First-principles data

Formula; Space group; Functional; Debye temperature (elastic) [K]
Ba2UCdO6; Fm-3m, No. 225; DFT-r2SCAN; 339.9
Ti3ZrC3; Cmcm; DFT-r2SCAN; 730.9